Simulation summary

When Sr₃Zn₂In₄ (space group C2/m) is calculated with r²SCAN, the modulus of rigidity (G) is 26.9 GPa, the modulus of elasticity in tension is 65.6 GPa, the Poisson's ratio (μ) is 0.22, the theoretical density is 5.50 g/cc, the bulk modulus under hydrostatic loading is 37.7 GPa and the A^U is 0.55.
We ran r²SCAN on RuAsSe (space group P2₁) and found that its conduction-band density-of-states effective mass is 4.6 m_e, its effective density of states at the conduction band edge at room temperature is 2.4e+20 cm⁻³, its ΔE to next CB is 0.00 eV, its hole effective mass m_p* is 1.2 m_e, its m*_DOS,h is 1.5 m_e and its valence-band effective DOS at room temperature is 4.6e+19 cm⁻³.
When La₃ZnN (space group Pnma) is calculated with r2SCAN+rVV10, the C44 is 23.2 GPa, the C55 is 28.6 GPa and the C66 is 34.0 GPa.
We ran r²SCAN on Sn-119 Moessbauer spectrometry of SrCaInSn (space group F4̄3m) and found that its isomer shift at Sn nuclei (CaSnO₃ or SnO₂ standard) is 2.19 mm/s and its electric quadrupole splitting at the tin nucleus is 0.00 mm/s.
We ran r²SCAN on TlH2PO3 (space group Pna21) and found that its conduction-band effective mass is 0.72 m_e.
We ran HSE06 on PdSbS (space group Pca2₁) and found that its calculated E_gap is 0.0 eV.
When ZrTiFe₂ (space group P4/mmm) is calculated with r²SCAN, the EFG asymmetry parameter η at the Fe site is 0.80.
We ran r²SCAN on SmPdP (space group P63/mmc) and found that its C11 is 222 GPa, its C12 is 107 GPa, its C13 is 76.2 GPa, its C33 is 152 GPa and its C44 is 46.6 GPa.